Simulation summary

VScO3 [P63/mmc]
functional: DFT-LDA
electronic density of states near the Fermi level (within about 0.2 eV): 0.930 states/eV per atom
near-EF spin polarization: 100 %
largest atomic spin magnetic moment: 1.656 μ_B